pristine tungsten (110) substrate, surface W atom (bonded to H and 10 W; level with the adsorbate-free surface's top heavy atom; one of 7 alike) beside the adsorbed product of the step SiH2* → SiH* + H* (earlier: SiH4 dissociates at its bond to H, then the fragment gives H to the face), adsorbed at a surface density of 0.88 × 10¹⁴ per cm²; PBEsol ΔSCF on r2SCAN+rVV10 geometries (remark: its lab check passed, but had no case like this; the product may have lower forms); BE(W 4f7/2) relative to the Fermi edge with single-line experimental calibration: 31.21 eV; ΔBE(W 4f7/2) vs. the substrate peak: -0.18 eV